{"compound": "oxygen vacancy (V_O) close to the interface between amorphous Al2O3 and amorphous InGaZn4O7", "system": "mixed Ga/In/Zn coordination (1/1/1), 6.7 Å inside a-InGaZn4O7 from interface 2", "method": "HISS", "remark": "one site in one model; shallow levels aren't counted; a lower structure may be missing", "stable charge state at the a-InGaZn4O7 VBM [e]": 2, "stable charge state with the Fermi level at the conduction band minimum of a-InGaZn4O7 [e]": 0.00}
{"compound": "V_Zn in the near-interface region of an amorphous HfO2/amorphous InGaZn4O7 heterostructure", "system": "2.2 Å from interface 1 on the amorphous InGaZn4O7 side", "method": "TASK", "remark": "one site in one model; shallow levels aren't counted; the defect moves or rebonds away from this site; includes a wider rearrangement of the stack", "stable charge state at the a-InGaZn4O7 VBM [e]": 1, "stable charge state with the Fermi level at the conduction band minimum of a-InGaZn4O7 [e]": -2}